DFT-r2SCAN run on F-43m GaAs with [Mg_Ga] = 1.4×10²¹ cm⁻³ (6.25% of Ga sites), periodic array of neutral dopants, at the undoped r2SCAN lattice, no spin-orbit coupling (remark: the same calculation in HSE06 missed its lab check) finished: computed bandgap shift upon doping, measured between the host-like band edges = 0.095 eV
LAK on r2SCAN geometries run on Sn-doped 3C-SiC (F-43m, 7.6×10²⁰ cm⁻³, 1.56% of C sites substituted), periodic array of neutral dopants, at the undoped r2SCAN lattice, no spin-orbit coupling (remark: the same calculation in HSE06 missed its lab check; other states lie between the host-like edges) finished: computed bandgap shift upon doping, measured between the host-like band edges = 0.093 eV
LAK on r2SCAN+rVV10 geometries run on 2H-WS2 (P63/mmc) with Ta on 4.17% of the W sites (7.7×10²⁰ cm⁻³), bulk layered crystal, periodic array of neutral dopants, at the undoped r2SCAN+rVV10 lattice, no spin-orbit coupling (remark: the same calculation in HSE06 missed its lab check) finished: computed bandgap shift upon doping, measured between the host-like band edges = -0.052 eV
LAK on r2SCAN geometries run on In-doped Si3Ge (P-4m2, 1.5×10²¹ cm⁻³, 4.17% of Si sites substituted), ordered alloy, periodic array of neutral dopants, site beside 2 Si and 2 Ge, at the undoped r2SCAN lattice, site symmetry mm2, no spin-orbit coupling (remark: the same calculation in HSE06 missed its lab check; another form is close in energy, and other methods may prefer it) finished: computed bandgap shift upon doping, measured between the host-like band edges = -0.234 eV
HSE06 on r2SCAN geometries run on hexagonal ZnO (P63mc) with Y substituting for 2.78% of the Zn atoms (1.2×10²¹ cm⁻³), periodic array of neutral dopants, at the undoped r2SCAN lattice, no spin-orbit coupling (remark: this method missed its lab check) finished: computed bandgap shift upon doping, measured between the host-like band edges = -0.079 eV
LAK on r2SCAN geometries run on As-doped 4H-SiC (P6₃mc, 3.0×10²¹ cm⁻³, 6.25% of Si sites substituted), periodic array of neutral dopants, site beside 4 C (quasi-cubic), at the undoped r2SCAN lattice, site symmetry 3m, no spin-orbit coupling (remark: the same calculation in HSE06 missed its lab check; another form is close in energy, and other methods may prefer it) finished: computed bandgap shift upon doping, measured between the host-like band edges = -0.101 eV
r2SCAN on r2SCAN+rVV10 geometries run on 2H-MoSe2:V (P63/mmc, [V] = 3.2×10²⁰ cm⁻³, 2% of Mo sites), bulk layered crystal, periodic array of neutral dopants, at the undoped r2SCAN+rVV10 lattice, no spin-orbit coupling (remark: the same calculation in HSE06 missed its lab check) finished: computed bandgap shift upon doping, measured between the host-like band edges = -0.026 eV
HSE06 on r2SCAN geometries run on In2O3:Nb (Ia-3, [Nb] = 9.5×10²⁰ cm⁻³, 3.12% of In sites), periodic array of neutral dopants, site beside 6 O, at the undoped r2SCAN lattice, site symmetry 2, no spin-orbit coupling (remark: this method missed its lab check; another form is close in energy, and other methods may prefer it; its carriers just fill a band of the ordered array, and might be free in a random alloy) finished: computed bandgap shift upon doping, measured between the host-like band edges = -0.095 eV
DFT-r2SCAN run on In2O3 (Ia-3) with Nb on 6.25% of the In sites (1.9×10²¹ cm⁻³), periodic array of neutral dopants, site beside 6 O, at the undoped r2SCAN lattice, site symmetry 2, no spin-orbit coupling (remark: the same calculation in HSE06 missed its lab check; another form is close in energy, and other methods may prefer it) finished: computed bandgap shift upon doping, measured between the host-like band edges = 0.216 eV
TASK on r2SCAN geometries run on W-doped InGaZnO4 (R3m, 11.1% of Zn sites substituted, 1.4×10²¹ cm⁻³), crystal with Ga and Zn in separate layers, periodic array of neutral dopants, at the undoped r2SCAN lattice, site symmetry m, no spin-orbit coupling (remark: the same calculation in HSE06 missed its lab check) finished: computed bandgap shift upon doping, measured between the host-like band edges = 0.065 eV
TASK on r2SCAN geometries run on 3C-SiC (space group F-43m) doped with 1.5×10²¹ cm⁻³ Te occupying 3.12% of the C sites, periodic array of neutral dopants, at the undoped r2SCAN lattice, no spin-orbit coupling (remark: the same calculation in HSE06 missed its lab check) finished: computed bandgap shift upon doping, measured between the host-like band edges = -0.335 eV
TASK on r2SCAN geometries run on heavily Si-doped ZnO (P6₃mc) at a doping level of 8.8×10²⁰ cm⁻³ (2.08% of Zn replaced), periodic array of neutral dopants, at the undoped r2SCAN lattice, no spin-orbit coupling (remark: the same calculation in HSE06 missed its lab check) finished: computed bandgap shift upon doping, measured between the host-like band edges = -0.123 eV
TASK on r2SCAN+rVV10 geometries run on 2H-WS2:Ta (P63/mmc, [Ta] = 5.7×10²⁰ cm⁻³, 3.12% of W sites), bulk layered crystal, periodic array of neutral dopants, at the undoped r2SCAN+rVV10 lattice, no spin-orbit coupling (remark: the same calculation in HSE06 missed its lab check) finished: computed bandgap shift upon doping, measured between the host-like band edges = -0.048 eV
DFT-r2SCAN run on 1.85 at.% Sb-substituted Ge (Fd-3m, impurity density 8.1×10²⁰ cm⁻³), periodic array of neutral dopants, at the undoped r2SCAN lattice, no spin-orbit coupling, conduction band edge taken at L (remark: the same calculation in HSE06 missed its lab check; the band edge that is followed isn't the host's outermost in this method) finished: computed bandgap shift upon doping, measured between the host-like band edges = -0.001 eV
HSE06 on r2SCAN geometries run on monoclinic β-Ga2O3 (C2/m) with 4.17% of the Ga atoms replaced by Al (1.6×10²¹ cm⁻³), periodic array of neutral dopants, site beside 6 O, at the undoped r2SCAN lattice, site symmetry m, no spin-orbit coupling (remark: this method missed its lab check; another form is close in energy, and other methods may prefer it) finished: computed bandgap shift upon doping, measured between the host-like band edges = 0.023 eV
HSE06 on r2SCAN geometries run on Sn-doped SiGe (F-43m, 3.7×10²⁰ cm⁻³, 1.56% of Ge sites substituted), ordered alloy, periodic array of neutral dopants, at the undoped r2SCAN lattice, no spin-orbit coupling (remark: this method missed its lab check) finished: computed bandgap shift upon doping, measured between the host-like band edges = -0.012 eV
LAK on r2SCAN geometries run on InAs (F-43m) with Tl on 3.12% of the In sites (5.6×10²⁰ cm⁻³), periodic array of neutral dopants, at the undoped r2SCAN+rVV10 lattice, no spin-orbit coupling (remark: the same calculation in HSE06 missed its lab check) finished: computed bandgap shift upon doping, measured between the host-like band edges = -0.067 eV
DFT-r2SCAN run on S-doped GaAs (F-43m, 3.4×10²⁰ cm⁻³, 1.56% of As sites substituted), periodic array of neutral dopants, at the undoped r2SCAN lattice, no spin-orbit coupling (remark: the same calculation in HSE06 missed its lab check) finished: computed bandgap shift upon doping, measured between the host-like band edges = -0.064 eV
DFT-r2SCAN run on β-Ga2O3 (C2/m) with Nb on 4.17% of the Ga sites (1.6×10²¹ cm⁻³), periodic array of neutral dopants, site beside 6 O, at the undoped r2SCAN lattice, site symmetry m, no spin-orbit coupling (remark: the same calculation in HSE06 missed its lab check; dopant states pin the Fermi level, so the carrier count is an estimate) finished: computed bandgap shift upon doping, measured between the host-like band edges = 0.135 eV
TASK on r2SCAN geometries run on In-doped SiGe (F-43m, 7.3×10²⁰ cm⁻³, 3.12% of Si sites substituted), ordered alloy, periodic array of neutral dopants, at the undoped r2SCAN lattice, no spin-orbit coupling (remark: the same calculation in HSE06 missed its lab check) finished: computed bandgap shift upon doping, measured between the host-like band edges = -0.124 eV
LAK on r2SCAN geometries run on InGaZnO4 (R3m) with Zr on 6.25% of the Ga sites (7.7×10²⁰ cm⁻³), crystal with Ga and Zn in separate layers, periodic array of neutral dopants, at the undoped r2SCAN lattice, no spin-orbit coupling (remark: the same calculation in HSE06 missed its lab check) finished: computed bandgap shift upon doping, measured between the host-like band edges = 0.069 eV
HSE06 on r2SCAN geometries run on heavily Te-doped GaN (P6₃mc) at a doping level of 9.2×10²⁰ cm⁻³ (2.08% of N replaced), periodic array of neutral dopants, at the undoped r2SCAN lattice, no spin-orbit coupling (remark: this method missed its lab check) finished: computed bandgap shift upon doping, measured between the host-like band edges = -0.240 eV
DFT-r2SCAN run on F-43m GaAs with [Zn_Ga] = 1.4×10²¹ cm⁻³ (6.25% of Ga sites), periodic array of neutral dopants, at the undoped r2SCAN lattice, no spin-orbit coupling (remark: the same calculation in HSE06 missed its lab check) finished: computed bandgap shift upon doping, measured between the host-like band edges = 0.001 eV
DFT-r2SCAN run on Te-doped 3C-SiC (F-43m, 7.6×10²⁰ cm⁻³, 1.56% of Si sites substituted), periodic array of neutral dopants, at the undoped r2SCAN lattice, no spin-orbit coupling (remark: the same calculation in HSE06 missed its lab check) finished: computed bandgap shift upon doping, measured between the host-like band edges = -0.084 eV